Calculated properties

According to ωB97X-D3(BJ), the activated complex of the insertion SiH<sub>2</sub>Cl<sub>2</sub>(g) + SiHCl(g) → SiH<sub>2</sub>ClSiHCl<sub>2</sub>(g) (singlet path) has an abs(ν<sub>imag</sub>) of 154 cm⁻¹ and a net charge of the first reactant fragment from Hirshfeld population analysis of -0.01 e. According to harmonic transition-state theory on optB88-vdW//rev-vdW-DF2, the reaction RuF5* + AlH3* → AlH3F* + RuF4* on Al/Ru-terminated RuAl(110) (remark: the same calculation in rev-vdW-DF2 missed its lab check on barriers) has a log10 of the site-normalized backward rate constant in s⁻¹ at unit coverages, 300 °C of -0.3. According to optB88-vdW//rev-vdW-DF2, ring cleavage of surface-bound cyclo[C(O)CCHCHCCCH<sub>2</sub>CH<sub>2</sub>] to give the open-chain species CHCHCC(O)CH<sub>2</sub>CH<sub>2</sub>CC* on Ir(100) (remark: the same calculation in rev-vdW-DF2 missed its lab check) has an activation barrier relative to the adsorbed reactant of 0.86 eV. According to HISS, the H interstitial near the SiO<sub>2</sub>/4H-SiC(1-100) interface (1.8 Å into the amorphous SiO2 from interface 2, bonded to 1 O at charge +1, bonded to 1 C at charge -1) (remark: one site in one model; the H stays a proton, with its electrons on the stack's own atoms; the same calculation in HSE06 missed its lab check) has a +1/0 CTL referenced to the 4H-SiC VBM of 1.13 eV. According to r2SCAN molecular dynamics, the recoil ejection of SiHF from the surface of H-terminated Si(110) (one H per surface Si) after addition of 0.8 HF per nm² (kick along the outward normal to the group SiHF as a whole, which has 2 Si-Si bonds to the surface and whose Si lies 1.45 Å below the highest atom, 1.25 nm² cell at 0 K, one trajectory after a recoil of 6.557 eV) has a F<sub>restoring</sub> on SiHF at t = 10.3 fs of 2.70 eV/Å, a F<sub>restoring</sub> on SiHF at t = 22.3 fs of 3.58 eV/Å, a F<sub>restoring</sub> on SiHF at t = 35.8 fs of 3.37 eV/Å, a F<sub>restoring</sub> on SiHF at t = 55.3 fs of 1.93 eV/Å and a F<sub>restoring</sub> on SiHF at t = 86.8 fs of 0.59 eV/Å. According to LAK on r2SCAN geometries, a Zn atom (bonded to 5 O; to 4 O without the defect; 2.65 Å from the defect) at an O vacancy holding one H (charge +1; as H on metal; the missing O was bonded to 2 In and 1 Zn; nearest metals Zn at 1.9 Å, In at 2.2 Å, In at 2.6 Å, Zn at 2.7 Å and In at 3.3 Å) in amorphous indium-zinc oxide (5:1 In:Zn) (remark: such values missed their lab check; a learned potential made the glass; includes a lasting rearrangement of the glass) has a ⁶⁷Zn quadrupole coupling constant (C_Q) of -20.0 MHz. According to HSE06, P<sub>S</sub> in cubic ZnS (net spin 0 μB at charge +3 and 1 μB at charge +2) (remark: it has rearranged away from the named sites; one charge is never the lowest (negative U); one vibration describes it poorly; from an extrapolated curve; such values missed their lab check) has a Huang-Rhys parameter for charge state +3, from the relaxed geometry of charge state +2 of 36. At the PBEsol ΔSCF on r2SCAN+rVV10 geometries level, a C atom (bonded to 3 H and C; C-C 1.52 Å) of intact adsorbed Ru(EtCp)2 on amorphous HfO<sub>2</sub> bearing 6.7 fluorine atoms per square nanometer (coverage 0.84 per nm²) (remark: its lab check passed, but had no case like this; one small patch, and a learned potential made the glass; the surface is metastable, as it has a lower form) shows an E<sub>B</sub>(C 1s) (adsorbate-free surface E<sub>vac</sub> = 0, calibrated to one experimental line) of 289.98 eV. At the HSE06 ΔSCF on r2SCAN+rVV10 geometries level, a surface O atom (bonded to 3 Al, and to Co of the adsorbate; 0.1 Å below the adsorbate-free surface's top heavy atom) beside the adsorbed product of the step CCTBA → CO* + C11H10Co2O5* (CCTBA dissociates at its Co-C bond) on bare α-Al2O3(0001) (coverage 0.73 per nm²) (remark: its lab check passed, but had no case like this; the product may have lower forms) shows an E<sub>B</sub>(O 1s) (adsorbate-free surface E<sub>vac</sub> = 0, calibrated to one experimental line) of 535.17 eV and a ΔBE(O 1s) vs. the substrate peak of -0.06 eV. According to rev-vdW-DF2, the reaction Ru(cymene)(chd)* → Ru(cyclo[C(CH(CH2)(CH3))CHCHC(CH3)CHCH])(chd)* + H* on Ru(10-15) precovered with 5.9 O per nm² (1.69 nm² cell, chd: 1,3-cyclohexadiene, cymene: p-cymene) (remark: this method missed its lab check on clean surfaces' barriers; the layer rearranges into a higher form than its reference, and a lower one may exist; an adsorbate's ring lies on the surface, and has nearly left its metal; an adsorbed state may be short-lived; it may split as it lands; the search may have missed a lower arrangement of the layer) has an activation barrier relative to the adsorbed reactant of 0.56 eV. According to RPBE//rev-vdW-DF2, the SiHCl<sub>3</sub>* → SiHCl<sub>2</sub>* + Cl* step on a NiSi(111) slab with Ni/Si termination and 1.9 acac per nm² already adsorbed (1.54 nm² cell, acac: acetylacetonate) (remark: the path may rise further; only an estimate, as no saddle converged) has an E<sub>a</sub>,rev (from separately adsorbed products) of 1.77 eV and a transition-state energy referenced to the vapour-phase reactant of 1.25 eV. At the HSE06 level, C<sub>N</sub> in wurtzite InN (neutral, 1 unpaired electron) (remark: rough, as its electronic state depends on the k-points; one k-point may split these falsely by several percent) shows a minimum principal value of the onsite force-constant tensor Φ<sub>ii</sub> of the carbon atom of 8.5 eV/Å², an intermediate principal value of the onsite force-constant tensor Φ<sub>ii</sub> of the carbon atom of 12.1 eV/Å² and an on-site force constant of C along the stiffest direction of 14.3 eV/Å². At the r2SCAN + Landauer transport level, substitutional Sn on Al sites at the θ-CuAl<sub>2</sub> (112)[1-10] symmetric tilt boundary (1.21 solute atoms per nm²) (remark: this method missed its lab check on pure metals' clean boundaries; may include another fault beside the boundary; a lower structure may exist; may not be converged) shows a Δγ<sub>GB</sub> (specific resistance change from the clean GB) of 0.012 fΩ m², a RA of 0.600 fΩ m², a mean electron reflectance of 37.4 % and a Landauer–Büttiker conductance per unit area of 0.6230 ×10¹⁵ S/m². At the PBEsol on r2SCAN geometries level, the recoil ejection of Cl from the surface of Ge(100)-(2×1), with one Cl on each dimer atom (kick 25° from the outward normal at a random open azimuth to the Cl atom, which has 1 Cl-Ge bond to the surface and is outermost, 1.28 nm² cell at 0 K) (remark: the same calculation in r2SCAN missed its lab check on differences between elements' cohesive energies) shows a single-point removal energy of neutral Cl with no geometry optimization of 3.77 eV. According to harmonic transition-state theory on r2SCAN+rVV10//rev-vdW-DF2, the reaction MoO2(acac)2* → MoO2(CH3C(O)CHC(CH2)O)(acac)* + H* on Mo(321) precovered with 7.8 O per nm² (1.67 nm² cell, acac: acetylacetonate) (remark: the same calculation in rev-vdW-DF2 missed its lab check on clean surfaces' barriers; may be too fast, as any rise to the separated fragments isn't counted) has a log10 k<sub>f</sub>(200 °C) in s⁻¹ of 7.0, a log10 k<sub>f</sub>(300 °C) in s⁻¹ of 7.7, a log10 k<sub>f</sub>(400 °C) in s⁻¹ of 8.2 and a base-10 logarithm of the reaction probability per incident gas molecule at 300 °C, if not blocked by the layer of 0.0. At the HSE06 level, Ir<sub>Sn</sub> in rutile SnO<sub>2</sub> (charge +2, spin 1/2, about D2h symmetry, nucleus: Sn with 6 O at 2.04 to 2.24 Å, 3.77 Å from the atom with the most spin, mean of 4 alike) shows a spin-up minus spin-down electron count in the atom's Voronoi cell of 0.002 electrons, a site-projected net spin of p character (PAW sphere) of 0.001 electrons and a N<sub>d</sub>↑ − N<sub>d</sub>↓ in the atom's PAW sphere of 0.002 electrons. According to LAK on r2SCAN geometries, an O atom (bonded to 4 In; 2.59 Å from the defect) at interstitial H (charge -1; as H on metal; nearest metals Ga at 1.7 Å, In at 1.9 Å, Ga at 2.9 Å, Ga at 3.0 Å and In at 3.5 Å) in amorphous indium-gallium oxide (1:1 In:Ga) (remark: such values missed their lab check; a learned potential made the glass; usually not the lowest form at this charge) has a ¹⁷O C_Q of 3.08 MHz. According to r2SCAN, an In atom (bonded to 5 O; to 6 O without the defect; 2.10 Å from the defect) at an O vacancy (charge 0; the missing O was bonded to 3 In and 1 Zn; nearest metals In at 1.9 Å, Zn at 1.9 Å, In at 2.1 Å, In at 3.2 Å and Zn at 3.5 Å) in In-Ga-Zn oxide (amorphous, 3:2:1 metal atomic ratio) (remark: such values missed their lab check, which had only other elements; a learned potential made the glass; it may ionize in a larger cell) has a ¹¹⁵In quadrupole coupling C_Q (eQV_zz/h) of 148 MHz and an electric field gradient asymmetry parameter of 0.76. At the r2SCAN level, an O atom (bonded to 1 In and 2 Zn; 2.94 Å from the defect) at interstitial H (charge +1; as a hydroxyl; nearest metals Zn at 2.2 Å, In at 2.5 Å, In at 2.7 Å, Zn at 2.8 Å and Zn at 2.9 Å) in amorphous In-Zn oxide (In:Zn = 1:2) (remark: not checked against measurements; a learned potential made the glass; without the cell's charged background, about 0.2 eV higher per unit of positive charge; with the core hole its sign may differ) shows an initial-state O 1s core-level binding energy shift relative to the O average in the defect-free film of -0.24 eV and a change in the atom's initial-state O 1s binding energy on introducing the defect of 0.13 eV. According to PBEsol, brittle cleavage along a (100) sheet of As solutes occupying Fe lattice sites in cubic Fe (Im-3m) (3.22 As per nm² or 1 per 4 primitive cells of the plane, neutral cell, cut between atomic planes 1.39 Å apart) has a traction at a rigid opening displacement of 2.2 Å of 8.14 GPa. At the G0W0@ωB97X-D3(BJ)//ωB97X-D3(BJ) level, gaseous Ni(OH)(acac) (name: (acetylacetonato)(hydroxo)nickel) (remark: not checked against measurements) shows a binding energy of occupied level 19 counted down from the HOMO, degenerate levels counted once of 13.4 eV, a binding energy of occupied level 20 counted down from the HOMO, degenerate levels counted once of 14.0 eV, a binding energy of occupied level 21 counted down from the HOMO, degenerate levels counted once of 14.1 eV, a binding energy of occupied level 22 counted down from the HOMO, degenerate levels counted once of 14.2 eV, a binding energy of occupied level 23 counted down from the HOMO, degenerate levels counted once of 14.5 eV and a binding energy of occupied level 24 counted down from the HOMO, degenerate levels counted once of 14.5 eV. According to r2SCAN, an O atom (bonded to 3 Ga; 3.64 Å from the defect) at interstitial H (charge -1; as a hydroxyl; nearest metals Zn at 2.5 Å, Ga at 2.5 Å, Zn at 2.5 Å, Ga at 2.6 Å and Ga at 3.0 Å) in amorphous gallium-zinc oxide (1:1 Ga:Zn) (remark: such values missed their lab check; a learned potential made the glass; metals trap two of the electrons; includes a lasting rearrangement of the glass) has a ¹⁷O C_Q of 5.32 MHz and an electric field gradient asymmetry parameter of 0.14. At the r2SCAN-D4//ωB97X-D3(BJ) level, the product complex of the gas-phase protolysis Mo(N(CH3)2)4 + (CH3)2NNH2 → Mo(CH3N(CH3)NH)(N(CH3)2)3 + HN(CH3)2 (singlet) (remark: not checked against measurements) shows a H(298 K) − ΣH(free reactants, 298 K) of -48.7 kJ mol⁻¹. According to HSE06, a Ga dangling bond with three N back-bonds plus an added S atom near the interface between Si<sub>3</sub>N<sub>4</sub> and the polar faces of GaN (0.6 Å into the GaN from interface 1, the Ga face, (0001), of GaN against Si3N4) (remark: one site in one model; the glass itself may hold the carrier; a lower structure may be missing; the passivant also bonds to other atoms; its rebonding leaves an atom further out short of a bond; this method missed its lab check) has an ε(+3/+2) − E<sub>VBM</sub>, GaN of 0.33 eV and an ε(+2/+1) − E<sub>VBM</sub>, GaN of 0.71 eV.